DFT results

With PBEsol, we obtain for Al substituting for Ni in MnFeNi2 (space group P4/mmm) (1 in 16) a lattice constant a of 3.485 Å, a lattice constant c of 3.587 Å, a mean distance from the doped site to its 12 nearest neighbours of 2.522 Å and a change in volume per atom of 0.752 %. Calculations on a neutral O vacancy (site 2 of 4) in Sc2TaNbO8 (space group C2) (24-atom cell) with HSE06 yield a largest shift of a host atom of 0.387 Å. With rev-vdW-DF2, we obtain for a sheet of NbTi2Te6 (space group C2/m) (2 layers) a density of states within about 0.2 eV of the Fermi level of 0.635 states/eV per atom. Calculations on an Ag(Au)⁰ center in Pd5Au2Ag (space group Pbam) (32-atom cell) with PBEsol yield a density of states within about 0.4 eV of the Fermi level of 1.088 states/eV per atom. Calculations on a S(Te) center (site 1 of 3) in a sheet of ordered W0.5Mo0.5Se0.5Te1.5 (1 in 18) with WC (remark: doubtful) yield an ionization energy of 5.07 eV. Calculations on TaMo6 (space group I4/mmm) with PBEsol yield a formation energy of -0.08 eV per atom. With rSCAN, we obtain for the (001) NaAsS2 surface (space group C2/c) (8.2 Å film) an ionization energy of 5.17 eV. With r²SCAN, we obtain for a V(La)⁰ center in La2AuZnSi2 (space group P-6m2) (24-atom cell, from the pure elements) a formation energy of 3.93 eV. Calculations on a V(As)⁰ center (site 1 of 6) in GaAl6As6Sb (space group R3m) (42-atom cell) with r²SCAN yield a mean outward shift of the defect site's first shell of neighbours of -0.313 Å and a largest shift of a host atom of 0.347 Å. Calculations on ordered Cd0.25Zn0.75S0.5Se0.5 (space group Amm2) with DD-r2SCANH yield a calculated widest gap near the Fermi level of 2.663 eV and a calculated gap between filled and empty levels of 2.663 eV. With HSE06, we obtain for a Bi(Zn) center (site 3 of 7) in ordered Mg0.125Zn0.875S0.875Te0.125 (space group P1) (1 in 14) (remark: doubtful: it includes the strain energy of another functional's geometry) a substitution energy of 3.42 eV. Calculations on a Ge(Si) center in CaAlSi (space group I41md) (1 in 10) with MS0 yield a density of states within about 0.4 eV of the Fermi level of 0.326 states/eV per atom. Calculations on CeCuOS (space group P4/nmm) with r²SCAN yield a density of states within about 0.4 eV of the Fermi level of 0.671 states/eV per atom, a spin polarisation near the Fermi level of 98.01 % and a largest spin moment on one atom of 0.895 μB. With TPSSh, we obtain for an O(i)⁰ center in LuPb2SbO6 (space group C2/m) (30-atom cell) (remark: doubtful: the cell's symmetry or starting geometry may have kept it from a lower structure) a calculated widest gap near the Fermi level of 1.462 eV, a calculated gap between filled and empty levels of 0.925 eV, a net spin moment of the cell of 2 μB and a largest spin moment on one atom of 0.983 μB. Calculations on a V(S)⁰ center (site 4 of 6) in ordered SnS1.5Te0.5 (space group P3m1) (48-atom cell) with vdW-DF2 yield a density of states within about 0.4 eV of the Fermi level of 0.257 states/eV per atom. With PBEsol, we obtain for Ba2Si (space group Pnma) a volume of 36.2 Å³ per atom. With r2SCAN+D3(BJ), we obtain for RbSr2BiO5 (space group Immm) a formation energy of -2.17 eV per atom. With PBEsol, we obtain for Yb6O6Se2S (space group P-31m) (remark: doubtful: two programs disagree under PBEsol; 4f levels left out) a calculated band gap of 2.20 eV. With HSE06, we obtain for a neutral Au-on-Pd antisite in Pd2AuSn4 (space group R-3m) (28-atom cell, from the pure elements) (remark: doubtful: it includes the strain energy of another functional's geometry) a formation energy of 1.15 eV. With PET-OMat-S (machine-learned potential), we obtain for the (110) surface of NiCu3 (space group P4/mmm) (8.8 Å film) a surface energy of 1.82 J/m². With HSE06, we obtain for the (11-20) surface of Sc2PAs (space group R-3m) (9.4 Å film) a calculated band gap of 0.00 eV. Calculations on a Hg(Zn) center (site 2 of 2) in ZrPd5Zn4 (space group P4/mmm) (1 in 16) with r²SCAN yield a lattice constant a of 3.042 Å, a lattice constant c of 16.16 Å, a mean distance from the doped site to its 8 nearest neighbours of 2.730 Å and a change in volume per atom of 1.391 %. Measurements on Mg0.2Zn0.8O (alloy, wurtzite, P63mc) find an optical gap of 3.75 eV (film, 300 K, nominal composition, Mg fraction 0.1725 by EDX, Tauc plot of absorption). Calculations on ordered Mg0.2Zn0.8O (space group Immm) with r²SCAN yield a calculated widest gap near the Fermi level of 1.999 eV and a calculated gap between filled and empty levels of 1.999 eV. With HSE06, we obtain for the (11-20) LiCaGaF6 surface (space group P312) (5.1 Å film) an ionization energy of 9.89 eV.